Simulation summary

Au migration by the interstitial mechanism in zinc-blende InP [F-43m] (path: the lowest for long-range travel, charge +1) was studied in DFT-PBEsol (remark: a rival form or path lies close; the same calculation in r2SCAN missed its lab check), where its pressure derivative of the migration barrier, dE_m/dP equals -2.5 Å^3, its lowest slope of migration energy vs. tensile biaxial strain in the (001) plane among hop orientations equals 6 meV/%, its highest slope of migration energy vs. tensile biaxial strain in the (001) plane among hop orientations equals 11 meV/%, its (∂Em/∂ε)_min over orientations, uniaxial stress along [110], tension positive equals -15 meV/% and its highest change in migration barrier per unit tensile strain over all orientations, uniaxial stress along [110] equals 21 meV/%.
Within DFT-PBEsol, Ni migration by the vacancy mechanism in rock-salt TaC [Fm-3m] (path: the lowest for long-range travel, on Ta's site, paired with a vacancy of Ta) (remark: a rival form or path lies close; not checked against measurements) is found to have a pressure derivative of the migration barrier, dE_m/dP of 6.8 Å^3, a lowest slope of migration energy vs. tensile biaxial strain in the (001) plane among hop orientations of -284 meV/%, a highest slope of migration energy vs. tensile biaxial strain in the (001) plane among hop orientations of -214 meV/%, a (∂Em/∂ε)_min over orientations, uniaxial stress along [100], tension positive of -131 meV/% and a highest change in migration barrier per unit tensile strain over all orientations, uniaxial stress along [100] of -71 meV/%.
As migration by the interstitial mechanism in BN [F-43m] (path: the lowest for long-range travel, charge -1) was studied in DFT (r2SCAN) (remark: a rival form or path lies close; not checked against measurements), where its pressure derivative of the migration barrier, dE_m/dP equals 0.2 Å^3, its lowest slope of migration energy vs. tensile biaxial strain in the (001) plane among hop orientations equals -231 meV/%, its highest slope of migration energy vs. tensile biaxial strain in the (001) plane among hop orientations equals 275 meV/%, its (∂Em/∂ε)_min over orientations, uniaxial stress along [110], tension positive equals -165 meV/% and its highest change in migration barrier per unit tensile strain over all orientations, uniaxial stress along [110] equals 183 meV/%.
Within DFT-PBEsol, Ag migration by the interstitial mechanism in HfSiO4 [I41/amd] (path: the lowest for long-range travel along one line, charge 0) (remark: a rival form or path lies close; not checked against measurements) is found to have a pressure derivative of the migration barrier, dE_m/dP of -0.4 Å^3.